Calculated properties

formula & symmetry & case & functional & surface energy [J/m2] \\
\hline
Y$_3$IrO & Cmcm, no. 63 & (100) surface plane, 7.3 Å slab & SevenNet-l3i5 (machine-learned potential) & 0.6 \\